{"formula": "IrRhPt4Al4", "sg": "C2/m, No. 12", "xc": "MACE-MPA-0 (machine-learned potential)", "arithmetic mean of the Voigt and Reuss shear moduli [GPa]": 58.69, "Hill-averaged Young's modulus [GPa]": 158.5, "Γ-point frequency of the computational cell's topmost phonon branch [1/cm]": 361.2, "excess enthalpy over a mechanical mixture of P-3m1 RhPt2Al2 and P-3m1 IrPt2Al2 [meV/atom]": -0.130, "ν_VRH": 0.350, "longitudinal sound velocity v_l (polycrystalline) [km/s]": 4.483}
{"formula": "ordered Al0.5In0.5Zr2C", "sg": "P-6m2, No. 187", "xc": "PET-MAD-S 1.6 (machine-learned potential)", "arithmetic mean of the Voigt and Reuss shear moduli [GPa]": 82.12, "Hill-averaged Young's modulus [GPa]": 197.3, "C11 [GPa]": 241.0, "C12 [GPa]": 54.86, "C13 [GPa]": 53.98, "C33 [GPa]": 190.3}
{"formula": "LiMgHgP", "sg": "F-43m, No. 216", "xc": "PBEsol", "arithmetic mean of the Voigt and Reuss shear moduli [GPa]": 21.23, "Hill-averaged Young's modulus [GPa]": 56.63, "C11 [GPa]": 116.8, "C12 [GPa]": 26.85, "C44 [GPa]": 12.16}
{"formula": "LaPbSbO6", "sg": "P312, No. 149", "xc": "MACE-MPA-0+D3(BJ) (machine-learned potential)", "arithmetic mean of the Voigt and Reuss shear moduli [GPa]": 44.27, "Hill-averaged Young's modulus [GPa]": 117.6, "C11 [GPa]": 209.7, "C12 [GPa]": 114.7, "C13 [GPa]": 77.85, "C33 [GPa]": 123.8}
{"formula": "NbSe2H", "sg": "R3m, No. 160", "xc": "PET-MAD-S 1.6+D3(BJ) (machine-learned potential)", "arithmetic mean of the Voigt and Reuss shear moduli [GPa]": 28.90, "Hill-averaged Young's modulus [GPa]": 71.42, "C11 [GPa]": 171.1, "C12 [GPa]": 26.63, "C13 [GPa]": 11.38, "C33 [GPa]": 45.66}
{"formula": "LaZrBi", "sg": "P4/nmm, No. 129", "xc": "MACE-MPA-0 (machine-learned potential)", "arithmetic mean of the Voigt and Reuss shear moduli [GPa]": 19.69, "Hill-averaged Young's modulus [GPa]": 53.75, "C11 [GPa]": 87.37, "C12 [GPa]": 77.45, "C13 [GPa]": 42.30, "C33 [GPa]": 101.3}
{"formula": "ZrNbC2", "sg": "R3m, No. 160", "experiment": "Zr0.5Nb0.5C (alloy, Fm-3m): Young's modulus = 451 GPa (before irradiation)", "xc": "PET-OMat-S (machine-learned potential)", "arithmetic mean of the Voigt and Reuss shear moduli [GPa]": 105.3, "Hill-averaged Young's modulus [GPa]": 274.5, "C11 [GPa]": 409.7, "C12 [GPa]": 126.9, "C13 [GPa]": 126.6, "C33 [GPa]": 519.5}
{"formula": "Ba2IrH5", "sg": "I4mm, No. 107", "xc": "MACE-MPA-0 (machine-learned potential)", "arithmetic mean of the Voigt and Reuss shear moduli [GPa]": 17.23, "Hill-averaged Young's modulus [GPa]": 44.42, "C11 [GPa]": 50.86, "C12 [GPa]": 26.32, "C13 [GPa]": 23.74, "C33 [GPa]": 68.09}
{"formula": "iron thiogermanate", "sg": "I-42m, No. 121", "experiment": "Fe2GeS4 (phase not stated): ordered moment = 3.6 μB (for Fe, 4.2 K, Fe II site)", "xc": "r²SCAN", "arithmetic mean of the Voigt and Reuss shear moduli [GPa]": 22.66, "Hill-averaged Young's modulus [GPa]": 57.75, "largest atomic spin magnetic moment [μ_B]": 3.233, "ν_VRH": 0.274, "longitudinal sound velocity v_l (polycrystalline) [km/s]": 4.525}
{"formula": "Na2ZnSiS4", "sg": "I-4, No. 82", "xc": "PET-OMAD-S (machine-learned potential)", "arithmetic mean of the Voigt and Reuss shear moduli [GPa]": 11.77, "Hill-averaged Young's modulus [GPa]": 31.81, "C11 [GPa]": 79.49, "C12 [GPa]": 25.95, "C13 [GPa]": 32.00, "C33 [GPa]": 30.31}
{"formula": "MgRuIn", "sg": "Pmmm, No. 47", "xc": "PET-OMat-S (machine-learned potential)", "arithmetic mean of the Voigt and Reuss shear moduli [GPa]": 40.15, "Hill-averaged Young's modulus [GPa]": 103.3, "ν_VRH": 0.287, "longitudinal sound velocity v_l (polycrystalline) [km/s]": 4.603, "v_t (polycrystal) [km/s]": 2.516, "Debye temperature from elastic constants [K]": 303.0}
{"formula": "RbMgAgTe2", "sg": "I-4m2, No. 119", "xc": "LDA", "arithmetic mean of the Voigt and Reuss shear moduli [GPa]": 12.48, "Hill-averaged Young's modulus [GPa]": 32.60, "C11 [GPa]": 60.67, "C12 [GPa]": 11.75, "C13 [GPa]": 16.23}
{"formula": "NiZnAl4", "sg": "I41/amd, No. 141", "xc": "SevenNet-0 (machine-learned potential)", "arithmetic mean of the Voigt and Reuss shear moduli [GPa]": 24.60, "Hill-averaged Young's modulus [GPa]": 67.25, "C11 [GPa]": 100.2, "C12 [GPa]": 77.31, "C13 [GPa]": 66.94, "C33 [GPa]": 138.2}
{"formula": "Ti2LiSb3", "sg": "P-4m2, No. 115", "xc": "PET-OMAD-S (machine-learned potential)", "arithmetic mean of the Voigt and Reuss shear moduli [GPa]": 45.12, "Hill-averaged Young's modulus [GPa]": 114.5, "C11 [GPa]": 120.9, "C12 [GPa]": 71.58, "C13 [GPa]": 51.67, "C33 [GPa]": 152.0}
{"formula": "BAl4As5", "sg": "I-4, No. 82", "xc": "MACE-MPA-0 (machine-learned potential)", "arithmetic mean of the Voigt and Reuss shear moduli [GPa]": 35.51, "Hill-averaged Young's modulus [GPa]": 93.02, "C11 [GPa]": 119.1, "C12 [GPa]": 56.30, "C13 [GPa]": 66.18, "C33 [GPa]": 119.1}
{"formula": "Al3Ga2P3Se3", "sg": "Pmm2, No. 25", "xc": "MACE-MPA-0 (machine-learned potential)", "arithmetic mean of the Voigt and Reuss shear moduli [GPa]": 29.49, "Hill-averaged Young's modulus [GPa]": 75.33, "Γ-point frequency of the computational cell's topmost phonon branch [1/cm]": 417.1, "excess enthalpy over a mechanical mixture of Pmm2 Ga5P3Se3 and Pmm2 Al5P3Se3 [meV/atom]": -5.333, "ν_VRH": 0.277, "longitudinal sound velocity v_l (polycrystalline) [km/s]": 5.138}